DFT results

crystal	space group	functional	mixing energy relative to Al$_5$AsSb$_4$ and Al$_5$AsP$_4$ in the R3m structure [meV atom⁻¹]
Al10As2Sb5P3	Pm	AM05	31.14